First-principles data

Rb2Zr6O13 (C2/m, No. 12) was studied in r2SCAN meta-GGA, where its hole mass (along b) equals 5.2 m_e, its hole mass (at 7° from [10−1]) equals 31 m_e and its hole mass (at 20° from the normal to the ab plane) equals 43 m_e.

Within r²SCAN+rVV10, Cs3KNa2Bi2 (P3m1, No. 156) is found to have a hole mass (in the ab plane) of 3.1 m_e and a hole mass (along c) of 2.7 m_e.

Within r2SCAN meta-GGA, AgCrO3F (C2/m, No. 12) is found to have a hole mass (along b) of 1.9 m_e, a hole mass (along a) of 4.3 m_e and a hole mass (normal to the ab plane) of 25 m_e.

Cs2GaTiS4 (Fddd) was studied in r²SCAN+rVV10, where its hole mass (along a) equals 9.6 m_e.

Within r2SCAN meta-GGA, NaLiBe2F6 (C2/c, No. 15) is found to have a hole mass (at 20° from a) of 5.0 m_e.

Within r²SCAN+U+rVV10, CsRb2MnBr5 (I4/mcm, No. 140) is found to have a hole mass (in the ab plane) of 9.6 m_e and a hole mass (along c) of 3.3 m_e.

Pb2Cu10O4(SeO3)4Cl7 (Cm, No. 8) was studied in r²SCAN+rVV10, where its hole mass (along b) equals 1.6 m_e and its hole mass (along c) equals 9.3 m_e.

Cs4Pm3BiS8 (R-3m, No. 166) was studied in r²SCAN+rVV10, where its hole mass (in the ab plane) equals 1.0 m_e and its hole mass (along c) equals 4.1 m_e.

Within r2SCAN meta-GGA, Y2AgCuO4 (P-6m2, No. 187) is found to have a hole mass (in the ab plane) of 2.3 m_e.

Within r2SCAN meta-GGA, NaLiRuO3 (C2/m, No. 12) is found to have a hole mass (at 4° from the normal to the bc plane) of 7.3 m_e, a hole mass (along b) of 29 m_e and a hole mass (at 4° from c) of 35 m_e.

Within r²SCAN+U, CoRhF6 (C2) is found to have a hole mass (at 8° from [101]) of 3.8 m_e, a hole mass (along b) of 9.9 m_e and a hole mass (at 5° from [10−1]) of 19 m_e.

Am2AtBr3 (P6_3mc, No. 186) was studied in r²SCAN+rVV10, where its hole mass (in the ab plane) equals 2.5 m_e.